First-principles data

r2SCAN+rVV10 gives glassy Ti–Al–O (20.1 at.% Ti, 15.8 at.% Al and 64 at.% O) (remark: a learned potential made the glass) a specific heat capacity in the harmonic approximation at 100 K of 0.225 kJ/(kg K), a specific heat capacity in the harmonic approximation at 150 K of 0.387 kJ/(kg K), a specific heat capacity in the harmonic approximation at 200 K of 0.523 kJ/(kg K), a specific heat capacity in the harmonic approximation at 250 K of 0.630 kJ/(kg K), a specific heat capacity in the harmonic approximation at room temperature of 0.712 kJ/(kg K) and a specific heat capacity in the harmonic approximation at 400 K of 0.821 kJ/(kg K). r2SCAN+rVV10 gives glassy GeTeS (atomic ratio Ge:Te:S = 46:5:49) (remark: a learned potential made the glass) a specific heat capacity in the harmonic approximation at 500 K of 0.434 kJ/(kg K) and a specific heat capacity in the harmonic approximation at 600 K of 0.439 kJ/(kg K). r2SCAN gives amorphous Fe62B20Mo10W8 (remark: a learned potential made the glass) a specific heat capacity in the harmonic approximation at 100 K of 0.189 kJ/(kg K), a specific heat capacity in the harmonic approximation at 150 K of 0.263 kJ/(kg K), a specific heat capacity in the harmonic approximation at 200 K of 0.308 kJ/(kg K), a specific heat capacity in the harmonic approximation at 250 K of 0.335 kJ/(kg K), a specific heat capacity in the harmonic approximation at room temperature of 0.353 kJ/(kg K) and a specific heat capacity in the harmonic approximation at 400 K of 0.374 kJ/(kg K). r2SCAN gives glassy NiSiB (atomic ratio Ni:Si:B = 54:34:12) (remark: a learned potential made the glass) a specific heat capacity in the harmonic approximation at 100 K of 0.248 kJ/(kg K), a specific heat capacity in the harmonic approximation at 150 K of 0.359 kJ/(kg K), a specific heat capacity in the harmonic approximation at 200 K of 0.428 kJ/(kg K), a specific heat capacity in the harmonic approximation at 250 K of 0.472 kJ/(kg K), a specific heat capacity in the harmonic approximation at room temperature of 0.500 kJ/(kg K) and a specific heat capacity in the harmonic approximation at 400 K of 0.533 kJ/(kg K). r2SCAN+rVV10 predicts that glassy Ti–Si–O (30 at.% Ti, 3.3 at.% Si and 66.7 at.% O) (remark: a learned potential made the glass) has a specific heat capacity in the harmonic approximation at 100 K of 0.242 kJ/(kg K), a specific heat capacity in the harmonic approximation at 150 K of 0.395 kJ/(kg K), a specific heat capacity in the harmonic approximation at 200 K of 0.519 kJ/(kg K), a specific heat capacity in the harmonic approximation at 250 K of 0.613 kJ/(kg K), a specific heat capacity in the harmonic approximation at room temperature of 0.684 kJ/(kg K) and a specific heat capacity in the harmonic approximation at 400 K of 0.778 kJ/(kg K). r2SCAN+rVV10 predicts that glassy SbTeSe (atomic ratio Sb:Te:Se = 9:54:37) (remark: a learned potential made the glass) has a specific heat capacity in the harmonic approximation at 500 K of 0.226 kJ/(kg K) and a specific heat capacity in the harmonic approximation at 600 K of 0.227 kJ/(kg K). r2SCAN predicts that melt-quenched amorphous FeAlB (atomic ratio Fe:Al:B = 65:20:15) (remark: a learned potential made the glass) has a specific heat capacity in the harmonic approximation at 500 K of 0.545 kJ/(kg K) and a specific heat capacity in the harmonic approximation at 600 K of 0.554 kJ/(kg K). r2SCAN+rVV10 gives glassy Si–Al–O–N (37 at.% Si, 1.9 at.% Al, 29.3 at.% O and 31.7 at.% N) (remark: a learned potential made the glass) a specific heat capacity in the harmonic approximation at 100 K of 0.195 kJ/(kg K), a specific heat capacity in the harmonic approximation at 150 K of 0.348 kJ/(kg K), a specific heat capacity in the harmonic approximation at 200 K of 0.485 kJ/(kg K), a specific heat capacity in the harmonic approximation at 250 K of 0.605 kJ/(kg K), a specific heat capacity in the harmonic approximation at room temperature of 0.706 kJ/(kg K) and a specific heat capacity in the harmonic approximation at 400 K of 0.860 kJ/(kg K). r2SCAN+rVV10 gives glassy Hf–Zr–O (21.3 at.% Hf, 12 at.% Zr and 66.7 at.% O) (remark: a learned potential made the glass) a specific heat capacity in the harmonic approximation at 100 K of 0.130 kJ/(kg K), a specific heat capacity in the harmonic approximation at 150 K of 0.197 kJ/(kg K), a specific heat capacity in the harmonic approximation at 200 K of 0.250 kJ/(kg K), a specific heat capacity in the harmonic approximation at 250 K of 0.289 kJ/(kg K), a specific heat capacity in the harmonic approximation at room temperature of 0.317 kJ/(kg K) and a specific heat capacity in the harmonic approximation at 400 K of 0.353 kJ/(kg K). r2SCAN+rVV10 gives amorphous Si32As24Se44 (remark: a learned potential made the glass) a specific heat capacity in the harmonic approximation at 500 K of 0.387 kJ/(kg K) and a specific heat capacity in the harmonic approximation at 600 K of 0.392 kJ/(kg K). r2SCAN+rVV10 predicts that glassy Si–B–Al–O (21.4 at.% Si, 7.5 at.% B, 6.8 at.% Al and 64.3 at.% O) (remark: a learned potential made the glass; the cells have voids) has a specific heat capacity in the harmonic approximation at 500 K of 1.02 kJ/(kg K) and a specific heat capacity in the harmonic approximation at 600 K of 1.09 kJ/(kg K). r2SCAN+rVV10 gives amorphous As33Ga12Se31Te24 (remark: a learned potential made the glass) a specific heat capacity in the harmonic approximation at 100 K of 0.204 kJ/(kg K), a specific heat capacity in the harmonic approximation at 150 K of 0.240 kJ/(kg K), a specific heat capacity in the harmonic approximation at 200 K of 0.257 kJ/(kg K), a specific heat capacity in the harmonic approximation at 250 K of 0.265 kJ/(kg K), a specific heat capacity in the harmonic approximation at room temperature of 0.271 kJ/(kg K) and a specific heat capacity in the harmonic approximation at 400 K of 0.276 kJ/(kg K). r2SCAN+rVV10 gives amorphous In39Sn39Ga22 oxide (remark: a learned potential made the glass) a specific heat capacity in the harmonic approximation at 100 K of 0.166 kJ/(kg K), a specific heat capacity in the harmonic approximation at 150 K of 0.245 kJ/(kg K), a specific heat capacity in the harmonic approximation at 200 K of 0.306 kJ/(kg K), a specific heat capacity in the harmonic approximation at 250 K of 0.352 kJ/(kg K), a specific heat capacity in the harmonic approximation at room temperature of 0.385 kJ/(kg K) and a specific heat capacity in the harmonic approximation at 400 K of 0.428 kJ/(kg K). r2SCAN predicts that melt-quenched amorphous CoCrZr (atomic ratio Co:Cr:Zr = 61:26:13) (remark: a learned potential made the glass) has a specific heat capacity in the harmonic approximation at 500 K of 0.396 kJ/(kg K) and a specific heat capacity in the harmonic approximation at 600 K of 0.399 kJ/(kg K). r2SCAN+rVV10 gives glassy SiCNO (atomic ratio Si:C:N:O = 39:41:13:7, mass density 2.547 g cm⁻³) (remark: a learned potential made the glass) a specific heat capacity in the harmonic approximation at 100 K of 0.190 kJ/(kg K), a specific heat capacity in the harmonic approximation at 150 K of 0.361 kJ/(kg K), a specific heat capacity in the harmonic approximation at 200 K of 0.518 kJ/(kg K), a specific heat capacity in the harmonic approximation at 250 K of 0.653 kJ/(kg K), a specific heat capacity in the harmonic approximation at room temperature of 0.764 kJ/(kg K) and a specific heat capacity in the harmonic approximation at 400 K of 0.927 kJ/(kg K). r2SCAN+rVV10 predicts that glassy Al–Si–O–N (25.6 at.% Al, 13.8 at.% Si, 49.7 at.% O and 10.9 at.% N) (remark: a learned potential made the glass) has a specific heat capacity in the harmonic approximation at 500 K of 0.997 kJ/(kg K) and a specific heat capacity in the harmonic approximation at 600 K of 1.06 kJ/(kg K).